Calculated properties

Zr2InC MAX phase [P63/mmc] was studied in r2SCAN, where its lattice constant a equals 3.362 Å and its lattice constant c equals 15.04 Å. In the lab, Zr2InC (P63/mmc) shows a = 3.34, c = 14.91 Å (MAX phase).
Within PBE+D3, ordered Si0.5Ge0.5O2 [No. 20] (remark: doubtful: it includes the strain energy of another functional's geometry) is found to have an energy of mixing from SiO2 and GeO2 in the P41212 structure of 9.060 meV/atom.